{"formula": "Sc2Ni2B2C3", "sg": "I4/mmm", "xc": "r²SCAN", "total magnetic moment per atom [μB/atom]": 0.04}
{"formula": "Nb2B3Cl", "sg": "Cmcm", "xc": "r2SCAN+rVV10", "spin polarization of the current (negative for minority spin) [%]": 0.0, "rms Fermi velocity [10⁵ m/s]": 5.33, "smallest principal value of the plasma frequency tensor [eV]": 0.44, "ρλ [10⁻¹⁶ Ω m²]": 16.6, "ρλ along the best axis [10⁻¹⁶ Ω m²]": 11.1, "ρλ along the worst axis [10⁻¹⁶ Ω m²]": 657.6}
{"formula": "LiGaTeCl2", "sg": "Pmn21", "xc": "a fit to the RPA's screening (on r2SCAN's bands)", "reciprocal screening length [Å⁻¹]": 1.15}
{"formula": "Sr3GaN3", "sg": "P63/m", "xc": "HSE06", "computed smallest direct gap [eV]": 1.55}